Simulation summary

glassy TiSi2O6, one Cl2 molecule by r2SCAN on r2SCAN+rVV10 geometries (remark: not checked against measurements; a learned potential made the glass; for the intact gas, which may also react with the glass; in some cells counted from a lower form of the glass, or a lower path may be missing) -> 5-cell median of the bottleneck energy on the easiest permeation path through the glass, relative to the permeant in vacuum 2.28 eV, median percolation barrier for diffusion through 5 glass cells, each measured from its deepest site 2.38 eV
glassy GeO2, one Ar atom, at one cell's bottleneck, in a ring of 8 Ge and 8 O atoms, centred 2.09 Å from the nearest atom of the undisturbed glass, closest contact Ar to O 2.60 Å by PBE0-D3(BJ) on r2SCAN+rVV10 geometries (remark: not checked against measurements; a learned potential made the glass) -> activation energy for permeation, from the gas phase to the top of the easiest path through the glass 1.08 eV, diffusion activation energy E_D (maximum along the most favourable pathway through the glass, measured from the most stable site) 1.30 eV